When Sc4IrPtGa2 (R-3m) is calculated with DFT-PBE (remark: doubtful: it includes the strain energy of another functional's geometry), the energy of formation is -0.83 eV/atom.

We ran PET-OMat-S (machine-learned potential) on Cs2 Li1 S4 V1 (Fddd, no. 70) and found that its energy of formation is -1.24 eV/atom.

We ran DFT (LDA) on Ta3WC4 (C2/c) and found that its energy of formation is -0.46 eV/atom.

We ran MS2 on Cd1 Cs1 I3 (Pm-3m, no. 221) and found that its energy of formation is -1.10 eV/atom.

When Nb1 S3 Se1 W1 (Cm, no. 8) is calculated with MACE-MPA-0 (machine-learned potential) (remark: doubtful: it includes the strain energy of another functional's geometry), the energy of formation is -0.83 eV/atom.

When LiWO3 (R-3c) is calculated with r²SCAN+D3(BJ), the energy of formation is -2.30 eV/atom.

When Re1 Se4 W1 (P-6m2, no. 187) is calculated with PBE+D3(BJ), the energy of formation is -0.31 eV/atom.

We ran DFT-PBEsol on In1 O7 Sc1 Si2 (C2, no. 5) and found that its energy of formation is -2.78 eV/atom.

We ran PET-OMat-S (machine-learned potential) on C1 N5 Nb5 Zr1 (P4mm, no. 99) and found that its energy of formation is -1.03 eV/atom.

We ran SevenNet-0 (machine-learned potential) on Co2 Ir1 Si6 (P-3m1, no. 164) and found that its energy of formation is -0.47 eV/atom.

When MoCoSi (F-43m) is calculated with SevenNet-0 (machine-learned potential), the energy of formation is -0.19 eV/atom.

We ran DFT-PBE on In1 Li7 O4 (Pmmm, no. 47) and found that its energy of formation is -1.44 eV/atom.

When Cd2 Mg2 S7 Zn3 (R3m, no. 160) is calculated with DFT-PBE, the energy of formation is -0.91 eV/atom.

When Ge2 Ir1 Ti1 (Pmn21, no. 31) is calculated with DFT-PBE, the energy of formation is -0.39 eV/atom.

When C1 Si1 Sn1 Ta1 (Pmm2, no. 25) is calculated with DFT-PBE, the energy of formation is 0.54 eV/atom.

When NiN6H12O4 (C2/m) is calculated with r²SCAN+rVV10, the energy of formation is -0.48 eV/atom.

We ran DFT-PBE on Cd2 Se2 Sn1 Te1 (P-3m1, no. 164) and found that its energy of formation is -0.41 eV/atom.

We ran PBE+D4 on Cu1 Ga1 O2 (Cmmm, no. 65) (initial structure: Cmmm, form 1) (remark: doubtful: it includes the strain energy of another functional's geometry) and found that its energy of formation is -1.09 eV/atom.

When Al1 As1 Cd3 Ni3 (Pmm2, no. 25) is calculated with SevenNet-0 (machine-learned potential), the energy of formation is -0.04 eV/atom.

When Br3 Cs1 Cu2 (Cmcm, no. 63) is calculated with DFT-r2SCAN, the energy of formation is -1.04 eV/atom.

When As2 B5 N1 P2 (R3m, no. 160) is calculated with DFT (LDA) (remark: doubtful: it includes the strain energy of another functional's geometry), the energy of formation is -0.21 eV/atom.

When Fe3 Ni9 Ta4 (P-6m2, no. 187) is calculated with DFT-PBE, the energy of formation is -0.27 eV/atom.

We ran DFT-PBEsol on CrVHfN3 (I4mm) (remark: doubtful) and found that its energy of formation is -1.22 eV/atom.

When Ge2 Te5 Y2 (P-3m1, no. 164) is calculated with rev-vdW-DF2, the energy of formation is -0.79 eV/atom.

When Al1 B3 N3 P1 (Pmm2, no. 25) is calculated with r²SCAN+D3(BJ), the energy of formation is -0.67 eV/atom.

We ran DFT-PBE on Mn3 Sn1 (P63/mmc, no. 194) (ferromagnetic) and found that its energy of formation is 0.11 eV/atom.

We ran DFT-PBE on 8H-ZnS (initially P63mc, polymorph 1) and found that its energy of formation is -0.80 eV/atom. Experimentally, ZnS (phase not stated) has a formation enthalpy of -206 kJ/mol (298 K).

We ran LAK on Ni2In-type Co2Ge (remark: doubtful: it includes the strain energy of another functional's geometry) and found that its energy of formation is 0.33 eV/atom.

We ran PET-OMat-S (machine-learned potential) on Ni3Co3Sn2 (Pmm2) and found that its energy of formation is -0.02 eV/atom.

We ran LAK on C3 Ge5 Si2 (Cm, no. 8) (remark: doubtful: it includes the strain energy of another functional's geometry) and found that its energy of formation is 0.80 eV/atom.

When In1 Ir1 P1 (F-43m, no. 216) is calculated with DFT (LDA), the energy of formation is -0.01 eV/atom.

When ordered Mg2Ge0.5Si0.5O4 (I-4, no. 82) is calculated with DFT-PBEsol, the energy of formation is -2.58 eV/atom.